First-principles data

monoclinic Cd3STe5Zn3 [Cm] by DFT (LDA) => hole conductivity effective mass (directional harmonic mean) 0.191 m_0
trigonal Al3As2Sb [P3m1], +1% biaxial strain in the (0001) plane by r²SCAN+D3(BJ) => hole conductivity effective mass (directional harmonic mean) 0.304 m_0, energy relative to the unstrained structure 2.323 meV atom⁻¹, mean in-plane normal stress in the tension-positive convention 1.525 GPa
TiSnPt2S8 [C2/m], +1.2% biaxial strain in the (001) plane by GFN1-xTB (tight binding) (remark: doubtful: it relaxed to a cell whose proportions differ from the given one's by over 8%) => hole conductivity effective mass (directional harmonic mean) 0.747 m_0, energy relative to the unstrained structure 1.131 meV atom⁻¹, mean in-plane normal stress in the tension-positive convention 0.783 GPa
tetragonal HfO6Pb2Ti [P4mm] by DFT-PBEsol => hole conductivity effective mass (directional harmonic mean) 0.509 m_0
trigonal Se5Te3W4 [P3m1] by PBE+D3(BJ) => hole conductivity effective mass (directional harmonic mean) 1.149 m_0
In5PAs4 [R3m] by DFT-r2SCAN (remark: doubtful: the gap is so narrow that the bands may be inverted) => hole conductivity effective mass (directional harmonic mean) 0.056 m_0
monoclinic GeHfO7Sc2 [Cm], -1% biaxial strain in the (001) plane by revTPSS (remark: doubtful) => hole conductivity effective mass (directional harmonic mean) 2.644 m_0
W3MoS8 [Imm2] by DFT-r2SCAN => hole conductivity effective mass (directional harmonic mean) 0.629 m_0
ScCu3In2O6 [C2/m], -2.25% uniaxial strain along [100], other dimensions held by DFT-PBE (remark: doubtful) => hole conductivity effective mass (directional harmonic mean) 3.247 m_0, energy relative to the unstrained structure 7.250 meV atom⁻¹
Zr2Sn2S7Se [P3m1], at 0.5 GPa by DFT-PBE => hole conductivity effective mass (directional harmonic mean) 0.276 m_0
Y2InN3 [P-3m1] by DFT (LDA) => hole conductivity effective mass (directional harmonic mean) 0.438 m_0
tetragonal Cs2O12SrV4 [P4/mmm] by PBE+U => hole conductivity effective mass (directional harmonic mean) 2.718 m_0
hexagonal Al2BN3 [P6_3mc] by DFT-PBEsol => hole conductivity effective mass (directional harmonic mean) 0.777 m_0
Sr2HfSnO6 [P4/m] by PBE+U => hole conductivity effective mass (directional harmonic mean) 1.134 m_0
tetragonal AsIn3P2 [I-4m2], +0.8% biaxial strain in the (100) plane by DFT-r2SCAN => hole conductivity effective mass (directional harmonic mean) 0.111 m_0, energy relative to the unstrained structure 1.352 meV atom⁻¹, mean in-plane normal stress in the tension-positive convention 1.008 GPa
Sr2HfTiO6 [P4/m] by PBE+U => hole conductivity effective mass (directional harmonic mean) 1.221 m_0